Simulation summary

PET-OMat-S (machine-learned potential) gives GaAl3P4 (P-43m) (+1.5% uniaxial strain along [001]) a strain energy of 1.408 meV atom⁻¹ and an axial stress under uniaxial loading (tensile positive) of 1.411 GPa. MACE-MPA-0 (machine-learned potential) predicts that NbInO2 (R-3m) has a V/N of 15.2 Å³ per atom. PBE gives TiVSi2 (Pmmm) a density of 4.659 g/cc, a ⟨dNN⟩ of 2.551 Å, a unit-cell edge length a of 3.440 Å, a b-axis lattice constant of 3.769 Å, a length of lattice vector c of 4.260 Å and an average nearest-neighbor distance at the 12-coordinate V site of 2.711 Å. SCAN predicts that Nb3Ta2N5 (P-6m2) has an electronic DOS in a window of about ±0.2 eV centered on the Fermi energy of 0.057 states/eV per atom. r2SCAN gives MoNbS4 (P-6m2) an electronic DOS in a window of about ±0.2 eV centered on the Fermi energy of 0.416 states/eV per atom. PBE gives CdZnGa4O8 (F-43m) an electron band mass of 0.22 m0. HSE06@PBE predicts that ZnMgO2 (P-4m2) (+2.4% biaxial strain in the (001) plane, other dimensions held) has a calculated band gap Eg of 3.42 eV. When Mg0.5Zn0.5O (alloy) is measured, the band gap is 4.5 eV (film, metastable solid solution). PBE+D3(BJ) predicts that a freestanding sheet of Sb2Te3 (antimony telluride) (+1.5% biaxial strain in its plane) has a strain energy of 3.040 meV atom⁻¹ and a mean in-plane 2D stress (positive = tensile) of 1.130 N/m. PET-OMat-S+D3(BJ) (machine-learned potential) gives CrAsO4 (chromium arsenate) (Cmcm) (remark: not the ground state) a G_Hill of 64.54 GPa, a Hill-averaged Young's modulus of 161.0 GPa, a polycrystalline Poisson's ratio ν (Hill average) of 0.247, an isotropic aggregate VP of 6.458 km/s, a shear sound speed (polycrystalline) of 3.742 km/s and a θD from the mean sound velocity of 548.4 K. LAK gives BeSeO4 (beryllium selenate) (I-4) a lowest zone-centre optic mode frequency (negative when imaginary) of 180.7 cm^-1. PBE predicts that MgGeSn2N4 (C2) has a unit-cell edge length a of 9.403 Å, a b-axis lattice constant of 5.473 Å, a length of lattice vector c of 10.22 Å, a density of 5.347 g/cc, a ⟨dNN⟩ of 2.044 Å and a β (conventional cell) of 112.8 deg. LAK predicts that Al2AsP (F-43m) (remark: doubtful: it includes the strain energy of another functional's geometry) has a formation energy of -0.66 eV/atom.